Calculated properties

Pd9ZnBi2 (P4/mmm, tetragonal); DFT (LDA); DOS near E_F (about ±0.4 eV): 0.465 states/eV per atom
zinc blende SiGe (F-43m, cubic), Be_Si defect, 1 in 16; MACE-MPA-0 (machine-learned potential); ΔE_sub: 0.64 eV